First-principles data

DFT (r2SCAN) gives monoclinic SrGeSe3(001) (space group C2/m, monoclinic) (18.8 Å slab) a γ_surf of 0.19 J m⁻².
DFT (r2SCAN) gives a (001) slab of orthorhombic ZrPtGa2 intermetallic (space group Pnma, orthorhombic) (19.7 Å slab) a γ_surf of 1.91 J m⁻².
DFT (r2SCAN) predicts that a (110) slab of tetragonal Ti2MoAu intermetallic (space group P4/mmm, tetragonal) (9.1 Å slab) has a γ_surf of 2.02 J m⁻².
DFT-PBEsol predicts that a (100) slab of tetragonal FeCo3 intermetallic (space group I4/mmm, tetragonal) (5.2 Å slab) has a γ_surf of 2.92 J m⁻².
DFT (LDA) gives a (101) slab of tetragonal Ti3Mo2Al intermetallic (space group P4/mmm, tetragonal) (12.1 Å slab) (remark: doubtful: it includes the strain energy of another functional's geometry) a γ_surf of 2.60 J m⁻².
HSE12 gives tetragonal ordered Zr2.5Ti0.5Zn2(110) (space group P4/mmm, tetragonal) (6.9 Å slab) (remark: doubtful: it includes the strain energy of another functional's geometry) a γ_surf of 1.85 J m⁻².
DFT-PBEsol gives orthorhombic Zn3S2Te(010) (space group Imm2, orthorhombic) (11.9 Å slab) a γ_surf of 0.52 J m⁻².
hybrid DFT (HSE06) gives a (010) slab of monoclinic Rh5Cu intermetallic (space group C2/m, monoclinic) (3.8 Å slab) (remark: doubtful: it includes the strain energy of another functional's geometry) a γ_surf of 2.35 J m⁻².